First-principles data

A chlorine atom occupying an oxygen lattice site paired with an aluminum atom occupying a zirconium lattice site in baddeleyite (zirconium dioxide) (charge 0, on the O site with 3 Zr at 2.05 to 2.16 Å, atom: Cl with 1 Al at 2.30 Å, 2 Zr at 2.50 to 2.53 Å and 7 O at 2.71 to 2.96 Å, part of the defect) was studied in DFT (r2SCAN), where its Bader charge of Cl (ground state) equals -0.74 e.

Within r2SCAN on r2SCAN+rVV10 geometries, a Cl atom (in BCl2; bonded to B; one of 2 alike) of reacted BCl3 (split into BCl2 (on O) and CH3Cl (with CH3 from the slab, with no bond to the surface)) on OCH$_{3}$-terminated α-cristobalite SiO$_{2}$(101) (4.9 OCH$_{3}$/nm²) (adsorbate coverage of 0.61 per nm²) (remark: other products may be lower) is found to have a Bader charge of Cl (ground state) of -0.70 e, a Bader charge of Cl (with the core hole, counting its charge) of 0.05 e and an adsorbate's gain of Bader electrons with the core hole (which overstates the charge transfer) of 0.14.

A Cl atom (in Cl3In; bonded to In, and to Si of the surface) of reacted InCl3 (inserted into a surface Ge-Si bond) on Si0.5Ge0.5(100)-(2×1), with one H on each dimer atom (coverage 0.82 per nm²) was studied in r2SCAN on r2SCAN+rVV10 geometries (remark: one random arrangement of the alloy; other products may be lower), where its Bader charge of Cl (ground state) equals -0.73 e, its Bader charge of Cl (with the core hole, counting its charge) equals -0.04 e and its adsorbate's gain of Bader electrons with the core hole (which overstates the charge transfer) equals 0.28.